Formula  Space group  Functional  Remark  Bulk modulus divided by modulus of rigidity  vl [km s⁻¹]  Speed of sound (transverse waves) [km s⁻¹]  Average sound velocity [km s⁻¹]  θ_Debye [K]  Minimum lattice contribution to the thermal conductivity [W/m-K]
LaPd3B  #99  DFT (r2SCAN)  metallic, and in good metals electrons carry most of the heat  3.33  4.61  2.14  2.41  281  0.76
Sr5CaMg6  #71  DFT (r2SCAN)  metallic, and in good metals electrons carry most of the heat  1.66  4.01  2.32  2.58  232  0.44
YIr4Ge6  #121  DFT (r2SCAN)  metallic, and in good metals electrons carry most of the heat  2.32  4.91  2.57  2.87  328  0.82
Mg2RhIrO6  #146  DFT (r2SCAN)  -  2.38  6.75  3.50  3.92  535  1.6
Y5Ge3O  #193  DFT (r2SCAN)  metallic, and in good metals electrons carry most of the heat  1.37  5.54  3.37  3.72  398  0.88
Hf2V3P2  #12  DFT (r2SCAN)  metallic, and in good metals electrons carry most of the heat  1.65  5.98  3.46  3.84  464  1.2
Mg2TaVO6  R3  r²SCAN+U  -  2.22  7.15  3.79  4.24  575  1.7
YNiCu2  #63  DFT (r2SCAN)  metallic, and in good metals electrons carry most of the heat  2.99  4.62  2.22  2.50  298  0.81
K2Ce2NpS6  C2/m  r²SCAN+rVV10  -  1.63  3.91  2.27  2.52  242  0.49
Y3Ta2N6  I4/mmm  DFT (r2SCAN)  metallic, and in good metals electrons carry most of the heat  2.10  6.28  3.39  3.78  470  1.3
V2Mo2Al  #12  DFT (r2SCAN)  metallic, and in good metals electrons carry most of the heat  2.54  6.32  3.21  3.60  439  1.2
CaTaNbIr2  #119  DFT (r2SCAN)  metallic, and in good metals electrons carry most of the heat  2.82  4.58  2.24  2.52  274  0.67
CuScSnSe3  #11  DFT (r2SCAN)  -  1.83  3.60  2.02  2.25  237  0.53
Ca2LaCu2Al7  #166  DFT (r2SCAN)  metallic, and in good metals electrons carry most of the heat  1.39  6.23  3.78  4.18  463  1.1
SrAl2S4  Fddd  DFT (r2SCAN)  -  1.69  5.36  3.08  3.43  356  0.78
MgCo5MnO12  #1  r²SCAN+U+rVV10  -  1.72  5.87  3.36  3.73  518  1.5
Ti2Se3  #11  DFT (r2SCAN)  -  1.44  4.48  2.69  2.98  322  0.72
Pd3Se8  #148  DFT (r2SCAN)  metallic, and in good metals electrons carry most of the heat  4.84  3.44  1.38  1.57  168  0.45
Er3Pd8Sb4  #225  DFT (r2SCAN)  metallic, and in good metals electrons carry most of the heat  3.93  4.00  1.74  1.97  220  0.59
CrSnS3  #148  r²SCAN+rVV10  -  1.62  3.60  2.09  2.32  251  0.57
ordered BaTe0.8Se0.2  #71  r²SCAN+rVV10  -  1.73  3.42  1.96  2.17  187  0.34
CoScO3  Pnma  r²SCAN+U  -  1.98  8.54  4.69  5.23  742  2.3
MgRh3Si7  #167  DFT (r2SCAN)  metallic, and in good metals electrons carry most of the heat  2.18  6.88  3.67  4.10  499  1.3
C11H9CuN2O6P  #2  r²SCAN+rVV10  -  2.88  3.58  1.74  1.96  274  0.87
Zr2NiPd3Al2  #156  DFT (r2SCAN)  metallic, and in good metals electrons carry most of the heat  3.01  5.43  2.60  2.93  343  0.91
Ba2NiTe3O12  R-3m  r²SCAN+U  -  1.79  5.25  2.97  3.30  404  1.1
GaPO3S  #1  DFT (r2SCAN)  -  1.35  4.42  2.70  2.98  346  0.83
CoFeO(PO4)  Pnma  r²SCAN+U  -  2.76  7.26  3.59  4.03  540  1.6
BaCu2Al5  #71  DFT (r2SCAN)  metallic, and in good metals electrons carry most of the heat  1.26  5.93  3.68  4.06  456  1.1
YSnTe3  C2/m  r²SCAN+rVV10  metallic, and in good metals electrons carry most of the heat  3.24  2.98  1.39  1.57  145  0.31
Na2PdS2  Cmc21  DFT (r2SCAN)  -  2.45  4.31  2.22  2.48  272  0.66
C12H12F3NO3S  #1  r²SCAN+rVV10  -  2.38  3.44  1.79  2.00  283  0.88